DFT-LDA run on rhombohedral ordered MgS0.5Se0.5 in R-3m, no. 166, under biaxial strain of +2.4% in the (11-20) plane finished: directionally averaged hole effective mass (harmonic mean) = 0.382 m_0, total energy per atom referenced to zero strain = 10.01 meV atom⁻¹, half-trace of the in-plane stress tensor (compression negative) = 3.598 GPa